Within r2SCAN, TaNb4CN4 [P3m1, #156] is found to have a formation energy of -1.14 eV per atom.
Within LDA, BaZrP2 [R-3m] is found to have a formation energy of -1.21 eV per atom.
Within AM05+SOC, WMnRuAl [F-43m] is found to have a density of states within about 0.2 eV of the Fermi level of 0.301 states/eV per atom.
Within GAM, AlInGa2P3As [Cm, #8] is found to have a highest zone-centre vibration of the computed cell of 417.1 cm⁻¹ and an energy of mixing from In2Ga2P3As and Al2Ga2P3As in the Fmm2 structure of -0.285 meV/atom.
Within PET-MAD-S 1.6 (machine-learned potential), W2SO5 [P4mm, #99] is found to have a shear modulus (Hill average) of 31.42 GPa, a Young's modulus (Hill average) of 78.45 GPa, a highest zone-centre vibration of the computed cell of 1054 cm⁻¹ and a Poisson's ratio (Hill average) of 0.248.
YAu2Si2 [I4/mmm] was studied in r2SCAN, where its volume equals 18.4 Å³ per atom.
Within HSE06, Hg2Zn3S2Te3 [Imm2, #44] (-2% uniaxial strain along [100]) is found to have a calculated smallest direct gap of 0.577 eV, an energy relative to the unstrained cell of 2.151 meV/atom and a uniaxial stress, positive in tension of -1.262 GPa.
Within HSE06, CsKPt3Se4 [Fmm2, #42] is found to have a calculated band gap of 2.16 eV.
Within PBEsol, LiZn2InO4 [I-42m, #121] (remark: doubtful) is found to have a static dielectric constant of 9.4.
Within r²SCAN+rVV10, ScCo2Ag [P4/mmm] is found to have a density of states within about 0.4 eV of the Fermi level of 0.573 states/eV per atom, a spin polarisation near the Fermi level of -52.21 % and a largest spin moment on one atom of 1.426 μB.
Within PBEsol, Nb2Ti2GeSi [P4mm] is found to have a formation energy of -0.62 eV per atom.
In4AlAs5 [Imm2, #44] was studied in r²SCAN+SOC (remark: doubtful: it includes the strain energy of another functional's geometry), where its formation energy equals -0.44 eV per atom.
Within WC, La2AsO2 [I4/mmm, #139] (on the lattice of Y2AsO2) is found to have a calculated band gap of 0.00 eV.
SrCaSc2N2O2 [Pm, #6] was studied in rVV10, where its calculated band gap equals 1.87 eV.
Within HSE06, Y2LuAlO [P4/mmm, #123] is found to have a formation energy of -1.39 eV per atom.
Hf2Zr2O [P-3m1] was studied in r²SCAN-L, where its density of states within about 0.2 eV of the Fermi level equals 0.753 states/eV per atom.
Within r2SCAN, Cd3ZnSe3Te [Cm] (at 4.5 GPa) is found to have a volume of 26.6 Å³ per atom.
Cs4Na2Li2TeSe3 [Fmm2, #42] (at 6 GPa) was studied in HSE06, where its volume equals 27.3 Å³ per atom.
Within r²SCAN+D3(BJ), GeSiC2 [P-6m2, #187] (+1% uniaxial strain along [1-100]) is found to have a lowest optical phonon at the zone centre (negative if imaginary) of 36.85 cm⁻¹, a mean lattice thermal conductivity at 300 K of 63.71 W/(m K), a lattice thermal conductivity across the c axis at 300 K of 94.49 W/(m K), a lattice thermal conductivity along the c axis at 300 K of 2.147 W/(m K) and a mean lattice thermal conductivity at 300 K with a single isotope of each element of 67.44 W/(m K).
Ge4Te3Se [R3m, #160] was studied in PET-OMAD-S (machine-learned potential), where its bulk modulus equals 40 GPa.
Within MACE-MPA-0 (machine-learned potential), SrMg5 [P6/mmm, #191] is found to have a formation energy of 0.01 eV per atom.
B3N2P [P3m1, #156] was studied in MACE-MPA-0 (machine-learned potential), where its lowest optical phonon at the zone centre (negative if imaginary) equals 249.7 cm⁻¹.
CsCl3 [R-3m, #166] was studied in r2SCAN, where its lowest optical phonon at the zone centre (negative if imaginary) equals 34.57 cm⁻¹.
Within r2SCAN, B20 RuGe [P213, #198] (-1% uniaxial strain along [110]) is found to have an energy relative to the unstrained cell of 1.099 meV/atom and a uniaxial stress, positive in tension of -2.479 GPa.